Relaxed structures from a DFT study of an O vacancy near the interface of amorphous HfO2 on amorphous In2O3

They can include metastable forms and reference structures, such as a clean host or a free molecule. Learned potentials proposed many of the starting structures, and made any amorphous part.

A periodic cell (Hf40In52O157, charge +1, net moment 1 μB), relaxed in r2SCAN:
249
Lattice="11 0 0 0 11 0 0 0 26.2338" pbc="T T T"
O 10.893 9.515 0.023
Hf 7.715 8.194 0.197
O 5.847 9.514 0.232
Hf 5.521 5.525 0.296
O 9.51 7.181 0.257
O 10.964 4.619 0.461
O 3.859 6.524 0.548
In 9.826 0.255 0.599
O 1.08 0.851 0.564
O 7.723 0.911 0.73
In 1.774 5.758 0.652
O 2.712 3.728 0.986
O 2.815 9.69 1.116
In 5.723 0.385 1.369
In 0.776 2.928 1.404
In 4.367 8.345 1.463
O 3.776 1.313 1.575
O 8.674 9.402 1.644
O 6.51 7.299 1.697
O 9.922 2.006 1.844
In 10.688 8.385 1.93
In 7.939 2.867 2.021
O 5.545 4.665 2.076
O 1.455 7.306 2.152
In 2.141 0.167 2.44
O 6.092 2.064 2.615
In 4.172 3.107 2.684
O 1.038 4.804 2.912
O 8.2 4.68 3.136
O 0.214 10.218 3.128
O 5.621 10.146 3.154
O 1.392 1.976 3.289
In 7.466 9.109 3.279
O 4.248 7.482 3.42
In 6.43 5.959 3.454
In 10.14 5.337 3.573
O 9.791 7.419 3.628
In 2.349 6.469 3.833
In 10.31 1.385 3.855
O 8.274 1.917 4.024
O 3.492 4.528 4.193
O 2.761 10.546 4.433
In 6.362 0.923 4.495
O 4.362 2.014 4.601
O 6.997 7.606 4.564
O 10.412 3.414 4.672
In 1.552 3.626 4.682
In 4.295 9.03 4.867
O 7.891 10.363 4.891
In 0.9 9.682 5.123
O 2.263 8.062 5.346
In 8.315 3.58 5.391
O 6.415 5.007 5.403
O 1.259 5.604 5.611
In 8.847 7.488 5.583
O 10.697 0.478 5.681
O 9.257 5.483 5.727
In 4.808 3.712 5.792
In 3.252 0.891 6.048
O 6.731 2.379 6.133
O 5.176 10.691 6.094
O 10.304 8.836 6.33
O 1.835 2.58 6.47
In 8.98 10.561 6.598
O 4.643 7.895 6.677
In 2.663 6.727 7.033
In 10.765 4.939 7.086
In 6.032 6.287 7.125
O 4.2 5.17 7.26
O 7.594 7.827 7.251
O 4.258 2.313 7.406
O 9.681 3.043 7.379
O 1.922 10.831 7.356
In 0.343 1.481 7.516
In 6.034 1.281 7.722
In 5.793 9.243 7.898
O 7.444 10.709 8.071
O 1.629 5.027 8.152
O 10.176 6.603 8.37
In 0.013 8.779 8.359
O 10.187 10.884 8.37
In 2.934 3.485 8.489
O 7.318 5.095 8.564
O 1.753 7.747 8.657
O 4.712 10.864 8.848
In 8.21 7.046 9.165
O 5.933 7.554 9.183
O 1.524 1.981 9.329
In 8.717 3.372 9.27
In 2.615 0.024 9.409
O 6.656 2.301 9.471
O 10.508 4.252 9.841
In 0.816 5.981 9.784
O 9.462 8.793 9.803
In 8.619 10.732 10.003
In 6.034 4.374 10.095
O 4.052 3.954 10.177
In 5.553 0.753 10.648
O 9.332 1.684 10.579
O 6.618 9.94 10.825
In 0.392 2.772 11.044
O 3.571 0.793 11.197
O 7.849 4.161 11.195
In 5.623 7.863 11.234
O 7.888 7.163 11.272
O 0.358 7.104 11.429
O 3.475 7.27 11.397
O 1.654 4.685 11.463
O 5.72 5.733 11.722
In 3.663 5.218 11.927
In 9.596 8.206 11.884
O 8.866 10.207 12.211
In 8.258 2.483 12.34
O 6.537 1.269 12.387
In 1.928 8.045 12.51
O 1.145 1.759 12.789
O 10.183 3.574 12.756
In 7.678 5.649 12.766
In 3.232 1.944 12.866
In 0.19 5.367 12.897
In 6.91 10.338 13.105
O 4.339 3.623 13.18
O 5.812 8.598 13.22
O 0.149 9.018 13.254
O 9.539 6.657 13.469
O 3.184 9.099 13.707
In 10.093 10.711 13.819
O 9.232 1.575 13.981
O 7.192 3.544 14.048
O 4.094 6.061 14.243
O 1.173 6.724 14.24
O 1.32 4.182 14.377
O 3.719 0.932 14.596
Hf 0.138 2.606 14.553
O 6.818 6.037 14.609
Hf 5.382 4.362 14.802
Hf 4.576 8.081 14.852
O 8.994 9.201 14.937
In 2.238 10.445 14.947
O 6.941 0.314 15.092
O 0.489 0.525 15.137
Hf 10.528 7.805 15.064
Hf 2.451 5.524 15.505
Hf 7.924 2.269 15.555
O 9.643 3.627 15.586
O 1.097 8.816 15.787
O 3.569 3.9 15.916
O 6.225 8.425 15.927
Hf 4.945 0.651 16.222
O 5.895 2.642 16.184
O 3.878 9.76 16.182
O 9.403 6.486 16.269
O 3.313 7.225 16.355
O 9.133 0.948 16.538
Hf 7.259 6.852 16.451
O 0.905 2.444 16.557
Hf 8.155 10.154 16.616
O 5.731 5.412 16.696
Hf 9.429 4.675 17.278
O 1.666 5.113 17.325
O 10.18 9.821 17.261
O 8.01 3.239 17.448
Hf 2.29 8.568 17.441
Hf 0.071 0.745 17.46
O 6.27 10.738 17.467
O 3.688 1.259 17.619
Hf 2.532 3.151 17.633
O 8.034 8.382 17.738
O 1.675 10.5 17.809
Hf 6.241 4.04 17.999
O 7.707 5.637 18.222
O 0.656 7.537 18.152
O 4.383 3.531 18.525
O 10.605 4.452 18.806
Hf 9.991 8.655 18.903
O 8.361 10.475 18.881
O 1.484 1.697 18.96
O 10.062 1.589 19.058
O 3.189 9.075 19.248
Hf 6.516 9.728 19.168
Hf 2.937 0.203 19.382
Hf 1.186 5.859 19.372
O 5.857 7.858 19.358
O 2.116 3.932 19.61
O 3.125 6.309 19.553
O 9.058 7.209 19.942
O 4.967 10.818 19.891
Hf 0.236 2.952 20.149
O 6.143 4.509 20.062
Hf 7.163 6.433 20.215
O 10.491 9.972 20.307
Hf 8.911 0.651 20.454
Hf 4.084 3.713 20.504
Hf 4.026 7.669 20.535
O 7.191 1.843 20.611
O 0.491 7.489 20.641
O 3.656 1.759 20.786
O 7.127 10.266 21.103
O 0.292 4.959 21.181
O 1.941 10.778 21.206
O 8.425 5.167 21.315
O 9.576 2.533 21.354
O 5.496 6.674 21.52
Hf 5.618 0.828 21.564
Hf 7.449 3.526 21.848
Hf 0.862 9.137 21.767
Hf 9.893 6.57 21.857
O 1.088 2.508 22.001
O 3.194 4.761 21.964
O 7.801 7.633 22.002
O 5.366 2.902 22.148
O 2.786 8.065 22.06
O 9.293 0.169 22.395
O 10.017 8.563 22.659
O 4.249 10.943 22.721
Hf 2.467 1.092 22.824
Hf 8.042 9.59 22.895
Hf 1.316 4.482 23.026
O 6.468 4.806 23.222
O 0.633 6.489 23.225
Hf 10.229 1.822 23.292
Hf 6.518 6.82 23.396
O 6.769 0.362 23.521
O 8.212 2.808 23.519
Hf 4.437 4.428 23.601
O 6.176 8.852 23.665
O 0.802 0.61 23.796
O 2.995 2.849 23.809
O 1.172 9.051 23.842
O 9.177 6.32 23.903
O 10.758 3.692 24.024
O 4.587 6.456 24.002
Hf 2.637 7.326 24.038
O 2.511 5.253 24.493
Hf 5.033 10.33 24.536
Hf 10.478 7.9 24.701
O 8.602 9.071 24.812
O 3.133 0.455 24.858
O 3.538 8.938 24.913
O 9.358 1.155 25.016
Hf 7.428 1.808 25.102
In 9.403 4.794 25.346
O 4.97 3.913 25.502
O 6.884 6.591 25.453
O 5.476 1.17 25.572
O 1.282 7.383 25.628
Hf 1.806 10.102 25.578
In 3.536 2.273 25.867
O 7.845 3.629 26.189

A periodic cell (Hf40In52O157, charge +2), relaxed in r2SCAN:
249
Lattice="11 0 0 0 11 0 0 0 26.2338" pbc="T T T"
O 10.886 9.521 0.006
Hf 7.701 8.198 0.179
O 5.842 9.511 0.242
Hf 5.548 5.501 0.295
O 9.507 7.184 0.253
O 10.959 4.627 0.461
O 3.879 6.495 0.54
In 9.821 0.255 0.614
O 1.07 0.859 0.566
In 1.79 5.744 0.591
O 7.715 0.922 0.746
O 2.706 3.721 0.99
O 2.804 9.686 1.115
In 5.714 0.382 1.373
In 0.763 2.933 1.403
In 4.348 8.328 1.429
O 3.77 1.31 1.581
O 8.664 9.398 1.631
O 6.514 7.29 1.694
O 9.911 2.015 1.863
In 10.678 8.341 1.872
In 7.922 2.862 2.025
O 5.55 4.645 2.082
O 1.456 7.276 2.124
In 2.127 0.17 2.423
O 6.082 2.054 2.643
In 4.164 3.101 2.68
O 1.019 4.781 2.924
O 0.186 10.202 3.06
O 8.178 4.665 3.179
O 5.607 10.15 3.174
O 1.382 1.967 3.297
In 7.453 9.108 3.257
O 4.246 7.462 3.403
In 6.379 5.971 3.456
In 10.13 5.336 3.576
O 9.818 7.424 3.635
In 2.345 6.438 3.801
In 10.306 1.403 3.87
O 8.265 1.899 4.054
O 3.489 4.51 4.194
O 2.713 10.524 4.442
In 6.351 0.901 4.502
O 4.343 1.993 4.619
O 6.974 7.615 4.553
O 10.396 3.417 4.709
In 1.54 3.621 4.682
In 4.281 9.012 4.847
O 7.883 10.341 4.898
In 0.829 9.589 4.988
O 2.244 8.047 5.311
In 8.269 3.606 5.351
O 6.377 5.015 5.409
O 1.25 5.601 5.609
In 8.812 7.487 5.565
O 10.752 0.446 5.669
O 9.225 5.486 5.736
In 4.794 3.682 5.796
In 3.215 0.87 6.021
O 6.685 2.4 6.135
O 5.153 10.655 6.106
O 10.286 8.824 6.296
O 1.835 2.579 6.468
In 9.006 10.576 6.576
O 4.617 7.856 6.667
In 2.632 6.748 7.017
In 10.742 4.936 7.072
In 6.01 6.262 7.148
O 7.575 7.819 7.247
O 4.171 5.126 7.261
O 9.691 3.028 7.406
In 0.334 1.498 7.518
O 4.204 2.218 7.493
O 1.969 10.884 7.493
In 6.058 1.284 7.735
In 5.832 9.222 7.839
O 7.478 10.716 8.049
O 1.598 5.075 8.147
In 10.973 8.747 8.317
O 10.155 6.604 8.358
O 10.218 10.87 8.363
In 2.956 3.592 8.455
O 7.298 5.087 8.575
O 1.733 7.78 8.649
O 4.83 10.837 8.885
In 8.197 7.042 9.171
O 5.926 7.561 9.177
In 2.853 0.414 9.268
O 1.517 2.082 9.333
In 8.718 3.377 9.286
O 6.66 2.292 9.493
In 0.797 6.005 9.794
O 9.471 8.787 9.801
O 10.49 4.286 9.862
In 8.649 10.729 10.001
In 6.033 4.363 10.126
O 4.044 3.96 10.183
O 9.343 1.688 10.578
In 5.632 0.725 10.697
O 6.675 9.919 10.848
In 0.387 2.819 11.066
O 3.6 0.782 11.174
O 7.847 4.154 11.209
In 5.626 7.866 11.234
O 7.896 7.157 11.273
O 0.363 7.12 11.442
O 3.469 7.28 11.397
O 1.649 4.709 11.472
O 5.72 5.741 11.725
In 3.663 5.229 11.944
In 9.598 8.207 11.896
O 8.907 10.219 12.203
O 6.564 1.248 12.436
In 8.271 2.483 12.357
In 1.937 8.006 12.567
O 1.154 1.755 12.769
O 10.184 3.581 12.768
In 7.677 5.653 12.78
In 3.229 1.951 12.869
In 0.18 5.376 12.918
In 6.966 10.307 13.147
O 4.361 3.611 13.159
O 5.824 8.594 13.218
O 0.163 9.014 13.265
O 9.534 6.668 13.481
O 3.203 9.099 13.709
In 10.126 10.72 13.816
O 9.247 1.575 13.99
O 7.206 3.555 14.054
O 4.081 6.054 14.227
O 1.158 6.718 14.268
O 1.337 4.173 14.366
O 3.739 0.924 14.576
Hf 0.145 2.61 14.569
O 6.796 6.048 14.61
Hf 5.384 4.357 14.806
Hf 4.59 8.076 14.856
O 8.985 9.218 14.913
In 2.258 10.445 14.957
O 6.953 0.315 15.103
O 0.513 0.533 15.134
Hf 10.524 7.828 15.09
Hf 2.454 5.518 15.514
Hf 7.933 2.269 15.563
O 9.652 3.632 15.59
O 1.116 8.82 15.784
O 3.573 3.893 15.91
O 6.24 8.437 15.922
Hf 4.954 0.65 16.223
O 5.901 2.642 16.181
O 3.895 9.759 16.183
O 9.395 6.491 16.271
O 3.325 7.221 16.352
O 9.143 0.947 16.543
Hf 7.258 6.852 16.458
O 0.901 2.444 16.565
Hf 8.156 10.154 16.618
O 5.731 5.407 16.696
O 10.182 9.8 17.237
Hf 9.43 4.679 17.284
O 1.669 5.106 17.327
O 8.015 3.239 17.449
Hf 2.296 8.56 17.445
Hf 0.074 0.74 17.466
O 6.279 10.749 17.473
O 3.686 1.257 17.609
Hf 2.535 3.144 17.64
O 8.031 8.382 17.738
O 1.676 10.493 17.81
Hf 6.243 4.037 18.003
O 0.656 7.531 18.141
O 7.706 5.636 18.223
O 4.384 3.528 18.526
O 10.606 4.452 18.809
Hf 9.99 8.654 18.901
O 8.374 10.467 18.882
O 1.487 1.695 18.96
O 10.066 1.587 19.062
O 3.192 9.075 19.247
Hf 6.521 9.729 19.171
Hf 2.939 0.201 19.383
Hf 1.186 5.856 19.373
O 5.859 7.861 19.355
O 3.127 6.307 19.544
O 2.116 3.929 19.614
O 9.059 7.209 19.94
O 4.968 10.819 19.889
O 6.143 4.508 20.061
Hf 0.236 2.951 20.154
Hf 7.164 6.433 20.213
O 10.499 9.973 20.298
Hf 8.911 0.653 20.457
Hf 4.084 3.718 20.506
Hf 4.028 7.666 20.528
O 7.192 1.846 20.613
O 0.491 7.487 20.631
O 3.659 1.761 20.783
O 7.128 10.271 21.103
O 0.291 4.957 21.184
O 1.943 10.782 21.205
O 8.423 5.168 21.316
O 9.575 2.533 21.36
O 5.495 6.668 21.513
Hf 5.614 0.834 21.56
Hf 0.862 9.138 21.755
Hf 7.449 3.527 21.853
Hf 9.894 6.568 21.852
O 1.086 2.506 22.005
O 3.19 4.763 21.969
O 7.796 7.636 21.999
O 2.788 8.069 22.049
O 5.364 2.907 22.149
O 9.295 0.168 22.398
O 10.016 8.563 22.649
O 4.249 10.948 22.722
Hf 2.463 1.093 22.825
Hf 8.041 9.591 22.892
Hf 1.314 4.48 23.029
O 6.467 4.806 23.229
O 0.639 6.493 23.22
Hf 10.227 1.82 23.3
Hf 6.508 6.822 23.387
O 6.768 0.366 23.527
O 8.212 2.814 23.53
Hf 4.437 4.426 23.601
O 6.177 8.853 23.674
O 0.802 0.613 23.808
O 2.989 2.852 23.811
O 1.173 9.058 23.827
O 9.184 6.32 23.9
O 10.757 3.692 24.029
O 4.577 6.457 23.984
Hf 2.636 7.332 24.022
O 2.5 5.257 24.509
Hf 5.03 10.335 24.533
Hf 10.476 7.904 24.685
O 8.604 9.072 24.806
O 3.132 0.454 24.86
O 3.537 8.936 24.914
O 9.352 1.159 25.03
Hf 7.423 1.808 25.104
In 9.395 4.792 25.341
O 6.884 6.589 25.444
O 4.966 3.904 25.501
O 5.472 1.166 25.581
O 1.284 7.404 25.62
Hf 1.797 10.1 25.565
In 3.527 2.271 25.866
O 7.824 3.646 26.202

A periodic cell (Hf40In52O157), relaxed in r2SCAN:
249
Lattice="11 0 0 0 11 0 0 0 26.2338" pbc="T T T"
O 10.884 9.498 0.021
O 9.512 7.148 0.242
Hf 7.71 8.165 0.193
O 5.848 9.488 0.239
Hf 5.54 5.509 0.318
O 10.984 4.601 0.461
In 9.841 0.248 0.607
O 1.08 0.837 0.573
In 1.798 5.734 0.614
O 3.872 6.499 0.551
O 7.735 0.889 0.741
O 2.724 3.703 0.998
O 2.808 9.677 1.117
In 5.733 0.363 1.379
In 0.783 2.921 1.431
In 4.354 8.324 1.469
O 3.787 1.292 1.591
O 6.499 7.241 1.673
O 8.667 9.348 1.655
O 9.925 1.988 1.871
In 10.701 8.338 1.91
In 7.942 2.853 2.041
O 5.559 4.627 2.092
O 1.477 7.265 2.133
In 2.144 0.153 2.45
O 6.101 2.031 2.641
In 4.182 3.078 2.716
O 1.056 4.767 2.939
O 8.246 4.701 3.052
O 0.214 10.188 3.097
O 5.606 10.133 3.172
O 1.399 1.955 3.301
In 7.454 9.119 3.293
O 4.235 7.49 3.427
In 6.488 5.912 3.453
In 10.161 5.296 3.602
O 9.895 7.393 3.662
In 2.352 6.44 3.838
In 10.307 1.384 3.885
O 8.27 1.949 4.072
O 3.509 4.506 4.209
In 6.352 0.93 4.546
O 7.059 7.569 4.534
O 2.732 10.555 4.485
O 4.362 1.995 4.655
O 10.431 3.387 4.699
In 1.574 3.595 4.715
In 4.265 9.03 4.881
O 7.89 10.381 4.889
In 0.869 9.635 5.07
O 2.252 8.041 5.349
O 6.465 4.976 5.415
In 8.354 3.542 5.509
O 1.295 5.571 5.644
In 8.898 7.458 5.578
O 10.716 0.453 5.693
O 9.299 5.453 5.747
In 4.824 3.71 5.83
In 3.244 0.862 6.149
O 5.155 10.679 6.134
O 6.736 2.352 6.204
O 10.322 8.841 6.331
O 1.832 2.55 6.502
In 8.974 10.548 6.608
O 4.658 7.907 6.673
In 10.806 4.934 7.145
In 6.072 6.311 7.134
In 2.695 6.704 7.054
O 7.654 7.838 7.213
O 4.247 5.194 7.252
O 9.684 3.049 7.406
O 4.252 2.337 7.454
O 1.939 10.844 7.531
In 0.37 1.458 7.57
In 6.014 1.305 7.825
In 5.765 9.283 7.915
O 7.44 10.727 8.074
O 1.667 5.029 8.21
In 0.073 8.813 8.341
O 10.233 6.626 8.363
O 10.173 10.9 8.368
In 2.936 3.461 8.594
O 7.351 5.107 8.591
O 1.792 7.755 8.66
O 4.703 10.876 8.939
In 8.272 7.086 9.145
O 6.011 7.563 9.118
In 8.711 3.414 9.302
O 1.502 1.992 9.404
O 6.646 2.337 9.549
In 2.579 10.989 9.643
O 10.512 4.317 9.834
In 0.84 6.02 9.841
O 9.54 8.805 9.781
In 8.653 10.754 10.003
In 6.041 4.427 10.147
O 4.044 4.128 10.196
O 9.351 1.756 10.584
In 5.588 0.754 10.761
O 6.675 9.941 10.807
In 0.357 2.855 11.084
O 3.63 1.084 11.209
O 7.864 4.206 11.239
O 7.954 7.237 11.243
O 3.643 7.346 11.17
In 5.733 7.908 11.175
O 1.659 4.772 11.523
O 0.571 7.271 11.475
In 2.189 8.758 11.527
O 5.774 5.801 11.753
In 9.718 8.246 11.893
In 3.678 5.387 11.974
O 8.993 10.271 12.092
O 6.685 1.184 12.439
In 8.278 2.536 12.378
O 1.072 1.714 12.766
O 10.222 3.699 12.811
In 7.715 5.744 12.772
In 3.136 2.129 12.912
In 0.277 5.531 13.012
O 4.409 3.688 13.139
O 5.781 8.648 13.171
In 7.084 10.249 13.167
O 9.526 6.724 13.432
O 0.107 9.027 13.427
O 3.061 8.989 13.471
In 10.119 10.789 13.766
O 9.247 1.627 14.008
O 7.193 3.502 14.115
O 3.986 6.086 14.179
O 1.502 4.1 14.274
O 3.649 0.958 14.538
Hf 0.155 2.675 14.541
O 6.733 6.006 14.596
Hf 4.474 8.11 14.708
O 8.682 9.347 14.676
In 2.187 10.398 14.677
Hf 5.38 4.33 14.805
O 0.781 6.493 14.842
O 6.86 0.375 15.123
O 0.506 0.575 15.146
Hf 10.465 8 15.192
Hf 7.918 2.246 15.596
O 9.672 3.647 15.63
Hf 2.435 5.534 15.56
O 6.154 8.441 15.819
O 1.187 8.9 15.76
O 3.565 3.857 15.93
O 3.811 9.775 16.032
Hf 4.878 0.628 16.163
O 5.88 2.636 16.224
O 9.191 6.542 16.286
O 3.341 7.224 16.348
O 9.122 0.832 16.544
Hf 7.111 6.847 16.451
Hf 8.014 10.092 16.5
O 0.895 2.483 16.58
O 5.659 5.373 16.715
O 9.999 9.371 16.886
Hf 9.383 4.744 17.27
Hf 0.089 0.81 17.389
O 1.752 5.09 17.403
Hf 2.276 8.579 17.388
O 8.016 3.244 17.46
O 6.196 10.726 17.467
O 3.629 1.18 17.606
Hf 2.556 3.147 17.648
O 7.793 8.389 17.769
O 1.47 10.44 17.935
Hf 6.221 4.003 18.003
O 0.654 7.523 18.129
O 7.625 5.624 18.248
O 4.389 3.438 18.563
O 10.599 4.479 18.78
Hf 9.903 8.642 18.802
O 8.448 10.414 18.798
O 1.482 1.714 18.948
O 10.064 1.586 19.023
Hf 6.542 9.7 19.128
O 3.18 9.076 19.21
Hf 2.906 0.186 19.381
Hf 1.198 5.857 19.37
O 5.82 7.862 19.389
O 3.14 6.29 19.589
O 2.118 3.921 19.652
O 9.059 7.198 19.89
O 4.953 10.768 19.908
Hf 0.224 2.959 20.13
O 6.116 4.486 20.084
Hf 7.138 6.417 20.204
O 10.466 9.912 20.251
Hf 8.933 0.613 20.416
Hf 4.072 3.69 20.529
Hf 4.018 7.69 20.527
O 7.194 1.812 20.588
O 0.508 7.438 20.661
O 3.64 1.727 20.8
O 7.175 10.252 21.055
O 0.27 4.931 21.191
O 1.909 10.77 21.21
O 9.572 2.503 21.332
O 8.415 5.15 21.291
Hf 5.616 0.796 21.542
O 5.478 6.663 21.523
Hf 0.838 9.116 21.736
Hf 7.439 3.5 21.826
Hf 9.891 6.546 21.835
O 1.074 2.49 22.001
O 3.186 4.742 21.994
O 7.8 7.612 21.982
O 5.363 2.866 22.15
O 2.778 8.075 22.061
O 9.319 0.139 22.367
O 10.009 8.538 22.641
O 4.249 10.931 22.726
Hf 2.465 1.077 22.824
Hf 8.044 9.572 22.875
Hf 1.306 4.461 23.032
O 6.46 4.784 23.209
O 0.629 6.468 23.232
Hf 10.228 1.803 23.277
Hf 6.508 6.802 23.378
O 6.778 0.327 23.508
O 8.203 2.771 23.498
Hf 4.436 4.41 23.618
O 6.171 8.833 23.645
O 0.806 0.608 23.818
O 2.991 2.831 23.822
O 1.155 9.044 23.827
O 9.18 6.295 23.887
O 10.745 3.671 24.027
O 4.577 6.44 23.997
Hf 2.631 7.317 24.02
O 2.497 5.24 24.514
Hf 5.035 10.312 24.531
Hf 10.475 7.881 24.682
O 8.594 9.038 24.797
O 3.14 0.436 24.869
O 3.532 8.923 24.905
O 9.358 1.124 25.009
Hf 7.439 1.788 25.099
In 9.41 4.791 25.358
O 6.886 6.566 25.437
O 4.976 3.897 25.515
O 5.49 1.145 25.576
O 1.285 7.388 25.622
Hf 1.798 10.085 25.569
In 3.542 2.252 25.879
O 7.86 3.599 26.185

A periodic cell (Hf40In52O157, charge +2), relaxed in HSE06:
249
Lattice="11 0 0 0 11 0 0 0 26.2338" pbc="T T T"
O 10.878 9.528 0.02
Hf 7.7 8.166 0.211
Hf 5.491 5.573 0.295
O 9.5 7.206 0.295
O 5.797 9.508 0.269
O 10.951 4.591 0.456
O 3.806 6.526 0.547
In 9.818 0.255 0.629
O 1.043 0.888 0.564
In 1.744 5.736 0.651
O 7.721 0.902 0.756
O 2.69 3.717 0.981
O 2.754 9.741 1.094
In 5.714 0.403 1.375
In 0.753 2.917 1.39
In 4.258 8.364 1.403
O 3.776 1.339 1.585
O 6.457 7.228 1.634
O 8.634 9.382 1.667
O 9.895 1.996 1.897
In 10.671 8.361 1.89
In 7.929 2.87 2.024
O 5.544 4.675 2.07
O 1.445 7.305 2.124
In 2.104 0.201 2.416
O 6.091 2.083 2.646
In 4.171 3.139 2.649
O 1.026 4.826 2.918
O 8.232 4.694 3.094
O 0.18 10.219 3.064
O 5.625 10.25 3.201
O 1.367 2.001 3.287
In 7.439 9.223 3.3
In 6.515 5.961 3.396
O 4.17 7.605 3.385
In 10.143 5.347 3.582
O 9.905 7.425 3.678
In 2.33 6.508 3.81
In 10.297 1.474 3.903
O 8.251 1.99 4.125
O 3.489 4.552 4.148
O 2.683 10.585 4.445
In 6.334 0.971 4.527
O 7.058 7.628 4.469
O 4.343 2.059 4.659
O 10.419 3.465 4.72
In 1.557 3.666 4.663
In 4.224 9.073 4.865
O 7.864 10.43 4.93
In 0.806 9.64 4.99
O 2.212 8.105 5.334
O 6.425 5.068 5.386
In 8.299 3.621 5.461
O 1.294 5.632 5.618
In 8.838 7.503 5.56
O 10.733 0.493 5.674
In 4.816 3.78 5.715
O 9.243 5.507 5.742
In 3.192 0.918 6.022
O 5.113 10.676 6.107
O 6.615 2.466 6.194
O 10.27 8.875 6.306
O 1.838 2.629 6.446
In 9.005 10.617 6.594
O 4.611 7.857 6.655
In 2.625 6.799 7.022
In 10.764 4.991 7.085
O 4.193 5.106 7.218
In 6.017 6.282 7.159
O 7.566 7.825 7.216
O 9.68 3.098 7.414
In 0.353 1.536 7.53
O 1.959 10.948 7.498
O 4.081 2.069 7.707
In 6.031 1.309 7.779
In 5.831 9.243 7.822
O 7.475 10.756 8.04
O 1.604 5.139 8.166
In 10.982 8.798 8.319
In 2.959 3.661 8.446
O 10.156 6.638 8.354
O 10.217 10.922 8.356
O 7.296 5.122 8.601
O 1.717 7.811 8.637
O 4.879 10.79 8.931
In 2.96 0.593 9.18
In 8.204 7.093 9.157
O 5.931 7.595 9.157
O 1.5 2.164 9.33
In 8.723 3.425 9.321
O 6.644 2.326 9.518
In 0.785 6.056 9.818
O 9.487 8.82 9.782
O 10.482 4.343 9.882
In 8.68 10.766 9.997
O 4.037 4.104 10.147
In 6.035 4.391 10.149
O 9.331 1.746 10.579
In 5.677 0.71 10.728
O 6.72 9.918 10.863
O 3.657 0.914 11.123
In 0.405 2.894 11.076
O 7.912 7.209 11.241
In 5.601 7.906 11.207
O 7.83 4.188 11.259
O 3.451 7.32 11.435
O 1.622 4.784 11.517
O 0.367 7.177 11.465
O 5.718 5.799 11.707
In 3.659 5.277 11.946
In 9.608 8.235 11.91
O 8.989 10.261 12.137
O 6.645 1.204 12.444
In 8.274 2.518 12.389
In 1.918 8.002 12.636
O 1.186 1.809 12.76
O 10.199 3.607 12.788
In 7.658 5.754 12.754
In 3.258 1.969 12.86
In 0.142 5.434 12.983
O 4.367 3.64 13.133
In 7.055 10.264 13.144
O 5.83 8.609 13.19
O 0.164 9.033 13.345
O 9.495 6.709 13.478
O 3.223 9.126 13.69
In 10.147 10.763 13.78
O 9.265 1.589 14.001
O 7.187 3.466 14.124
O 4.062 6.068 14.22
O 1.324 4.209 14.393
O 1.103 6.75 14.36
Hf 0.16 2.632 14.547
O 3.757 0.948 14.571
O 6.764 5.993 14.593
O 8.857 9.271 14.72
Hf 5.39 4.324 14.807
Hf 4.595 8.088 14.827
In 2.296 10.47 14.937
O 6.935 0.305 15.108
O 0.54 0.546 15.118
Hf 10.495 7.993 15.214
Hf 2.46 5.541 15.521
Hf 7.95 2.215 15.599
O 9.665 3.589 15.628
O 6.288 8.43 15.846
O 1.225 8.863 15.775
O 3.579 3.891 15.905
Hf 4.963 0.635 16.23
O 5.912 2.607 16.238
O 3.916 9.764 16.177
O 9.332 6.489 16.278
O 3.366 7.224 16.362
O 9.172 0.803 16.54
Hf 7.228 6.803 16.456
Hf 8.087 10.052 16.531
O 0.918 2.439 16.572
O 5.739 5.355 16.698
O 10.059 9.343 16.933
Hf 9.424 4.672 17.289
O 1.714 5.093 17.343
Hf 0.109 0.792 17.427
O 8.041 3.198 17.472
Hf 2.309 8.546 17.452
O 6.299 10.743 17.485
O 3.658 1.206 17.606
Hf 2.566 3.153 17.643
O 7.855 8.341 17.784
O 1.546 10.444 17.891
Hf 6.259 3.986 18.006
O 0.674 7.502 18.127
O 7.693 5.595 18.23
O 4.405 3.468 18.541
O 10.628 4.436 18.789
O 8.493 10.373 18.816
O 1.508 1.706 18.943
Hf 9.942 8.613 18.856
O 10.093 1.567 19.038
Hf 6.576 9.686 19.148
O 3.195 9.084 19.247
Hf 2.941 0.187 19.394
Hf 1.205 5.842 19.368
O 5.841 7.859 19.415
O 3.126 6.338 19.539
O 2.146 3.924 19.62
O 9.053 7.189 19.923
O 4.995 10.772 19.895
Hf 0.255 2.938 20.147
O 6.146 4.476 20.068
Hf 7.152 6.406 20.228
O 10.508 9.917 20.265
Hf 8.958 0.597 20.436
Hf 4.106 3.674 20.518
Hf 4.024 7.676 20.545
O 7.228 1.804 20.613
O 0.485 7.444 20.633
O 3.667 1.716 20.791
O 7.203 10.245 21.057
O 0.295 4.917 21.174
O 1.934 10.758 21.216
O 9.614 2.465 21.347
O 8.43 5.137 21.304
Hf 5.648 0.788 21.548
O 5.477 6.641 21.526
Hf 0.852 9.101 21.749
Hf 7.451 3.496 21.848
Hf 9.905 6.534 21.852
O 1.109 2.478 21.998
O 3.213 4.73 21.962
O 7.799 7.588 22.009
O 5.385 2.862 22.135
O 2.773 8.061 22.067
O 9.333 0.116 22.382
O 10.011 8.518 22.648
O 4.267 10.937 22.725
Hf 2.496 1.08 22.812
Hf 8.048 9.559 22.891
Hf 1.332 4.454 23.011
O 6.462 4.787 23.209
O 0.659 6.462 23.189
Hf 10.248 1.775 23.289
Hf 6.484 6.809 23.391
O 6.784 0.326 23.507
O 8.235 2.776 23.514
Hf 4.436 4.416 23.613
O 6.161 8.842 23.644
O 0.84 0.587 23.822
O 3.015 2.836 23.806
O 1.139 9.023 23.844
O 9.235 6.268 23.925
O 10.786 3.639 24.016
O 4.575 6.444 24.029
Hf 2.606 7.311 24.041
O 2.514 5.232 24.473
Hf 5.024 10.315 24.539
Hf 10.46 7.874 24.702
O 8.577 9.017 24.802
O 3.156 0.469 24.864
O 3.496 8.947 24.916
O 9.366 1.103 25.017
Hf 7.45 1.771 25.099
In 9.423 4.708 25.305
O 6.884 6.577 25.429
O 4.971 3.921 25.518
Hf 1.764 10.151 25.524
O 5.497 1.153 25.573
O 1.238 7.323 25.615
In 3.555 2.284 25.861
O 7.892 3.568 26.182
